First-principles data

DFT (r2SCAN) gives the (010) surface plane of Cu4Pd [C2/m] (thickness t = 7.3 Å) an average nearest-neighbor distance of 2.510 Å, a film thickness t from the outermost nuclear positions of 5.581 Å and a shortest interatomic contact of 2.495 Å.

DFT (LDA) predicts that GaNiFe2 [P4/mmm] has a mean density of states in a window of roughly ±0.4 eV centred on E_F of 0.818 states/eV per atom, an electron spin polarization in an energy window around E_F of -42.03 % and a highest spin magnetic moment among all atomic sites of 2.268 μB.

hybrid DFT (HSE06) predicts that a neutral As vacancy (site 3 of 3) in Cu3MgBa2As4 [P-4m2] (30-site supercell) has a mean density of states in a window of roughly ±0.4 eV centred on E_F of 0.101 states/eV per atom.

DFT (PBEsol) predicts that Zn at the Al position (site 3 of 4) in Al4CdAs4S [R3m] (1 of 16 replaced) has a substitutional energy of 1.32 eV.

DFT (PBEsol) predicts that the (11-20) surface of SmCuO2 [R-3m] (3.6 Å film) has an electron work function of 3.84 eV.

DFT (r2SCAN) predicts that Bi4BaO6Cl2 [I4/mmm] has a mean density of states in a window of roughly ±0.4 eV centred on E_F of 0.116 states/eV per atom.

HSE03 predicts that Ag at the Mg position in wurtzite magnesium selenide (1 of 24 replaced) has a theoretical maximum bandgap in the neighbourhood of the Fermi energy of 2.545 eV, a M_tot per cell of 1 μB and a highest spin magnetic moment among all atomic sites of 0.316 μB. Experimentally, undoped MgSe (zincblende, F-43m) has a band gap of 4.0 eV.

DFT (PBEsol) predicts that a neutral Ag vacancy (site 4 of 7) in SnAg14Ge [Amm2] (relative to the pure elements, supercell of 32 atoms) has a formation enthalpy of 0.88 eV.

DFT (PBEsol) gives Sr2PoS [P4/mmm] a compression modulus of 39 GPa.

DFT (LDA) predicts that the (010) surface plane of HgNaSe [C2/m] (thickness t = 5.4 Å) (remark: doubtful: it includes the strain energy of another functional's geometry) has an E_surf of 0.28 J m⁻².

hybrid DFT (HSE06) gives YAu2Si2 [I4/mmm] a mean density of states in a window of roughly ±0.4 eV centred on E_F of 0.207 states/eV per atom.

hybrid DFT (HSE06) gives PtWNb6 [I4/mmm] a mean density of states in a window of roughly ±0.2 eV centred on E_F of 0.581 states/eV per atom.

DFT (r2SCAN) gives a sheet of CaMnCl4 [P2/m] (1 layer) an IP of 7.02 eV.

DFT (LDA) predicts that Br at the S position in lautite (CuAsS) [Pnma] (1 of 8 replaced) has a substitutional energy of 0.68 eV.

DFT (PBEsol) predicts that ScGeTe [P4/nmm] has a volume per atom of 21.3 A^3/atom.

r2SCAN-L gives Te at the Se position (next to 1 Ag, 2 Sc and 1 Zr) in ZrAgScSe4 [Imma] (1 of 32 replaced) (remark: doubtful: it includes the strain energy of another functional's geometry) a substitutional energy of 0.82 eV.